Computed values

RuCp2 adsorbed on α-cristobalite SiO2(101) with 2.4 OSiMe3 and 2.4 OH per nm², molecular adsorption, coverage 0.61 nm⁻² by RPA@PBEsol//r²SCAN+rVV10 (remark: not checked against measurements; one of several forms of this termination) -> E_ads (negative for stable adsorption) -0.38 eV